Simulation summary

Task: estimate the SOGGA result for NaTlO2 (R3m) (remark: doubtful).
Answer: ⟨ε∞⟩ 5.137 and zero-frequency electronic refractive index (directional average) 2.267

Q: What does DFT (PBEsol) give for NaLuBi2O6 (R3) (remark: doubtful)?
A: The ⟨ε∞⟩ is 7.120 and the zero-frequency electronic refractive index (directional average) is 2.668.

Q: What does DFT (PBEsol) give for Tl2PtBr4Cl2 (I4/mmm) (remark: doubtful)?
A: The ⟨ε∞⟩ is 5.424 and the zero-frequency electronic refractive index (directional average) is 2.329.

Q: What does HLE16 give for MoO3 (P63) (+1.2% biaxial strain in the (10-10) plane)?
A: The ⟨ε∞⟩ is 5.602 and the zero-frequency electronic refractive index (directional average) is 2.367.
Measurements on unstrained MoO3 (Pnma) find an electronic permittivity of 5.7 and a refractive index of 2.3.

Task: estimate the DFT (PBEsol) result for Tl2In2BrCl5 (P1).
Answer: ⟨ε∞⟩ 4.469 and zero-frequency electronic refractive index (directional average) 2.114

Task: estimate the HLE16 result for KRhO2 (P63/mmc).
Answer: ⟨ε∞⟩ 6.473 and zero-frequency electronic refractive index (directional average) 2.544

Task: estimate the r2SCAN+D3(BJ) result for Y2ScCu3O6 (C2/m).
Answer: ⟨ε∞⟩ 4.918 and zero-frequency electronic refractive index (directional average) 2.218

Task: estimate the r2SCAN+D3(BJ)-ATM result for K2TiCl2I4 (C2/m) (remark: doubtful).
Answer: ⟨ε∞⟩ 4.663 and zero-frequency electronic refractive index (directional average) 2.159

Q: What does DFT (PBEsol) give for cubic Hf3N4 (I-43d) (+3% uniaxial strain along [110]) (remark: doubtful)?
A: The ⟨ε∞⟩ is 11.61 and the zero-frequency electronic refractive index (directional average) is 3.408.

Q: What does GAM give for ScBiAs2O8 (Pnc2)?
A: The ⟨ε∞⟩ is 4.738 and the zero-frequency electronic refractive index (directional average) is 2.177.

Task: estimate the DFT (PBEsol) result for MgIn2O4 (P21/m).
Answer: ⟨ε∞⟩ 4.273 and zero-frequency electronic refractive index (directional average) 2.067

Task: estimate the DFT (PBEsol) result for Li2PbGeTeS2Se (Cm).
Answer: ⟨ε∞⟩ 10.23 and zero-frequency electronic refractive index (directional average) 3.199

Task: estimate the DFT (PBEsol) result for BaHBr2 (P2/m).
Answer: ⟨ε∞⟩ 3.521 and zero-frequency electronic refractive index (directional average) 1.876

Q: What does DFT (PBEsol) give for ordered In0.4Ga0.2Al0.4N (I-4m2) (remark: doubtful)?
A: The ⟨ε∞⟩ is 6.469 and the zero-frequency electronic refractive index (directional average) is 2.543.

Task: estimate the DFT (PBEsol) result for Cu8SeO3 (F-43m) (remark: doubtful).
Answer: ⟨ε∞⟩ 9.451 and zero-frequency electronic refractive index (directional average) 3.074

Q: What does r2SCAN meta-GGA give for K2AsBr5 (C2)?
A: The ⟨ε∞⟩ is 2.894 and the zero-frequency electronic refractive index (directional average) is 1.701.

Task: estimate the DFT (PBEsol) result for Cd2Mg2SeTe3 (P3m1) (remark: doubtful).
Answer: ⟨ε∞⟩ 6.761 and zero-frequency electronic refractive index (directional average) 2.600

Task: estimate the DFT (PBEsol) result for ordered Ga0.5Al0.5Sb (Pmm2) (remark: doubtful: two programs disagree under PBEsol).
Answer: ⟨ε∞⟩ 14.81 and zero-frequency electronic refractive index (directional average) 3.849

Q: What does r2SCAN+D3(BJ) give for Cs2BaZn2Se4 (C2/m)?
A: The ⟨ε∞⟩ is 4.505 and the zero-frequency electronic refractive index (directional average) is 2.122.

Q: What does r2SCAN meta-GGA give for LiHg2BSe4 (I-4) (remark: doubtful)?
A: The ⟨ε∞⟩ is 8.422 and the zero-frequency electronic refractive index (directional average) is 2.902.

Task: estimate the AM05 result for NaInO2 (P63/mmc) (on the lattice of NaYO2).
Answer: ⟨ε∞⟩ 4.123, zero-frequency electronic refractive index (directional average) 2.030 and birefringence (ne − no) -0.287

Q: What does r2SCAN meta-GGA give for BaAg2HfSeS3 (P1)?
A: The ⟨ε∞⟩ is 6.054 and the zero-frequency electronic refractive index (directional average) is 2.460.

Q: What does r2SCAN+D3(BJ)-ATM give for Ba3Al2MoO9 (P-3m1)?
A: The ⟨ε∞⟩ is 4.709, the zero-frequency electronic refractive index (directional average) is 2.170 and the birefringence (ne − no) is -0.005.

Q: What does DFT (PBEsol) give for ordered Cd0.125Zn0.875S0.5Se0.5 (P3m1) (remark: doubtful)?
A: The ⟨ε∞⟩ is 6.872, the average κL at 300 K is 6.053 W/(m K), the κL perpendicular to c at 300 K is 6.765 W/(m K), the lattice thermal conductivity parallel to c (300 K) is 4.627 W/(m K), the lattice thermal conductivity (κxx + κyy + κzz)/3 at 300 K with one isotope per element is 6.252 W/(m K) and the zero-frequency electronic refractive index (directional average) is 2.621.

Task: estimate the r2SCAN meta-GGA result for ScAl4P3Se3 (Pmm2) (remark: doubtful).
Answer: ⟨ε∞⟩ 6.556 and zero-frequency electronic refractive index (directional average) 2.561

Q: What does DFT (PBEsol) give for La4Se3O4 (Amm2) (-2.4% biaxial strain in the (010) plane, other dimensions held) (remark: doubtful: the k-mesh, or the interpolation on it, may be too coarse)?
A: The ⟨ε∞⟩ is 11.93.

Task: estimate the DFT (PBEsol) result for B2NP (P-4m2) (remark: doubtful).
Answer: ⟨ε∞⟩ 8.506, average κL at 300 K 95.21 W/(m K), κL perpendicular to c at 300 K 104.3 W/(m K), lattice thermal conductivity parallel to c (300 K) 77.04 W/(m K), lattice thermal conductivity (κxx + κyy + κzz)/3 at 300 K with one isotope per element 100.8 W/(m K) and zero-frequency electronic refractive index (directional average) 2.917

Task: estimate the r2SCAN meta-GGA result for BaScTe3 (C2/m) (remark: doubtful: it relaxed to a cell whose proportions differ from the given one's by over 8%).
Answer: ⟨ε∞⟩ 8.208 and zero-frequency electronic refractive index (directional average) 2.865

Task: estimate the r2SCAN meta-GGA result for Ag5BrI4 (I4/mmm) (+2% biaxial strain in the (110) plane).
Answer: ⟨ε∞⟩ 6.088 and zero-frequency electronic refractive index (directional average) 2.467

Task: estimate the SG4 result for ordered Mg0.75Cd0.25O (Cmmm).
Answer: ⟨ε∞⟩ 3.902 and zero-frequency electronic refractive index (directional average) 1.975

Task: estimate the DFT-LDA result for MgTe (F-43m) (+4.5% shear strain between [001] and [110]).
Answer: ⟨ε∞⟩ 5.672 and zero-frequency electronic refractive index (directional average) 2.382

Q: What does DFT-LDA give for SrBiSbSnO6 (R3)?
A: The ⟨ε∞⟩ is 5.615, the zero-frequency electronic refractive index (directional average) is 2.369 and the birefringence (ne − no) is -0.100.